First-principles data

Within ωB97M-V//r2SCAN+rVV10, the reaction O-H* + SiH2I2 → O-SiH2I* + HI (first ligand exchange) on hydroxylated α-cristobalite SiO2(101) with 4.9 single silanols per nm² (1.63 nm² surface cell) (remark: r2SCAN+rVV10 missed its lab check on barriers) is found to have an Ea from the adsorbed state of 0.74 eV, a TS energy vs. separated reactants of 0.19 eV, a barrier for the back reaction of the adsorbed products of 0.90 eV and a ΔE‡_overall, largest rise from any state to a subsequent one, desorption step included of 0.74 eV.

The reaction Cl* + H* → HCl(g) (recombinative desorption) at an adatom and the nearest rest atom (Si-Cl and Si-H) on otherwise clean Si(111)2×2 with adatoms (1.54 nm² surface cell) was studied in HSE06-D3(BJ)//r2SCAN+rVV10 (remark: r2SCAN+rVV10 missed its lab check on barriers; no saddle was found), where its activation barrier equals 2.73 eV.